Crystal & Space group & System & Theory & Remark & Defect formation energy [eV] \\
\hline
monoclinic Pb$_3$S$_5$Sn$_2$ & C2/m, No. 12 & neutral $\mathrm{S_{i}}$ defect, 30-atom cell, μ$_i$ = μ$_i$(pure element) & r²SCAN & doubtful & 1.01 \\
Sb2Te3 & R-3m & neutral H interstitial, 35-atom cell, Sb-rich & SevenNet-0+D3(BJ) (machine-learned potential) & - & 0.95 \\
tetragonal CSi$_{14}$Sn & P-42m, No. 111 & neutral $\mathrm{V_{Si}}$ defect (site 2 of 5), 32-atom cell, μ$_i$ = μ$_i$(pure element) & MACE-MPA-0 (machine-learned potential) & - & 2.14 \\
rhombohedral Al$_2$As$_3$Ga$_2$Sb & R3m, No. 160 & neutral $\mathrm{V_{As}}$ defect (next to 4 Al), 32-atom cell, μ$_i$ = μ$_i$(pure element) & SevenNet-l3i5+D3(BJ) (machine-learned potential) & - & 3.48 \\
hexagonal AsKSn & P6$_3$mc, No. 186 & neutral $\mathrm{V_{K}}$ defect, 24-atom cell, μ$_i$ = μ$_i$(pure element) & GGA-PBEsol & - & 1.67 \\
trigonal MoNbW & P3m1, No. 156 & neutral $\mathrm{V_{Mo}}$ defect, 27-atom cell, μ$_i$ = μ$_i$(pure element) & GGA-PBEsol & doubtful & 4.25 \\
YScN2 & Cm & neutral Y-on-Sc antisite (site 1 of 3), 36-atom cell, from the pure elements & GGA-PBEsol & - & 0.48 \\
In3AlO6 & R3 & neutral In vacancy (site 1 of 3), 40-atom cell, from the pure elements & GGA-PBEsol & - & 8.40 \\
cubic Ti & Fm-3m, No. 225 & neutral $\mathrm{Ti_{i}}$ defect, 27-atom cell, μ$_i$ = μ$_i$(pure element) & GGA-PBEsol & - & 3.28 \\
β-CaGe$_2$ & - & neutral $\mathrm{Ca_{i}}$ defect, Ca-rich case, periodic cell with 24 atoms & PET-OMat-S (machine-learned potential) & - & 1.73 \\
bulk Janus 2H-MoSSe & - & neutral $\mathrm{V_{Se}}$ defect, 24-atom cell, μ$_i$ = μ$_i$(pure element) & r²SCAN+rVV10 & doubtful: it includes the strain energy of another functional's geometry & 2.94 \\
monoclinic ordered WSe$_{1.75}$Te$_{0.25}$ & Cm, No. 8 & neutral $\mathrm{V_{Se}}$ defect (site 3 of 7), 24-atom cell, μ$_i$ = μ$_i$(pure element) & PET-OMAD-S (machine-learned potential) & doubtful: it includes the strain energy of another functional's geometry & 3.20 \\
monoclinic AgCu$_2$Sn & P2$_1$/m, No. 11 & neutral $\mathrm{V_{Ag}}$ defect, 32-atom cell, μ$_i$ = μ$_i$(pure element) & r²SCAN+rVV10 & doubtful: it includes the strain energy of another functional's geometry & 0.48 \\
Mg3Zn2O5 & R-3m & neutral Li interstitial, 40-atom cell, from the pure elements & GGA-PBEsol & - & 2.58 \\
rhombohedral AuIrSn$_2$Zr$_2$ & R3m, No. 160 & neutral $\mathrm{V_{Au}}$ defect, 24-atom cell, μ$_i$ = μ$_i$(pure element) & GGA-PBE & doubtful: it includes the strain energy of another functional's geometry & 1.97 \\
trigonal CN$_2$Nb$_2$W & P3m1, No. 156 & neutral $\mathrm{O_{i}}$ defect, 24-atom cell, μ$_i$ = μ$_i$(pure element) & RPBE & doubtful: it includes the strain energy of another functional's geometry & 4.32 \\